Simulation summary

Within r2SCAN+rVV10, Cs3YI6 (space group R-3) is found to have a net spin moment of 0.0 μB per atom.
Interstitial H in LiBC (space group P63/mmc) was studied in r2SCAN, against HSE06's band edges, where its donor depth below Ec equals 0.36 eV, its interstitial hydrogen acceptor energy EA − EV equals 1.24 eV and its energy separation between the deepest defect level and the nearest band edge equals 0.36 eV.
ATO-type SiO2 at 306 K and 4 bar (10% CF4 in N2, emptied to 0.02 bar) was studied in r2SCAN-D4, where its cyclic working capacity equals 0.577 mmol/g.
Within r2SCAN+rVV10, hafnium silicon selenide (HfSiSe) (space group #129) is found to have an E_f of -1.1 eV atom⁻¹.
Ga2Pt6Pd (space group #193) was studied in PBEsol, where its net spin moment equals 0.0 μB per atom.
Within r²SCAN, CuRhSnS4 (space group Imma) is found to have an E_f of -0.6 eV atom⁻¹.
LaB4N5 (space group #4) was studied in r2SCAN+rVV10, where its theoretical Eg equals 2.7 eV.
zirconium silicon sulfide (ZrSiS) (space group #129) was studied in r2SCAN+rVV10, where its E_f equals -1.4 eV atom⁻¹.